At the DFT (PBE) level, a film, in (010) orientation, of CoNiSi2 (about 12 Å thick (on the ordered crystal's own axes), with Pt for the outermost Co) shows a theoretical band gap of 0.00 eV.
According to PBE0, tetragonal LaO8V2Y [I-4m2] has a theoretical band gap of 5.28 eV.
At the HSE06@PBE level, a (11-20) slab of trigonal Al2As2GaP [P3m1] (5.9 Å film) shows a theoretical band gap of 0.96 eV.
At the DFT (r2SCAN) level, CdInGaSe4 [I-4] shows a theoretical band gap of 1.67 eV.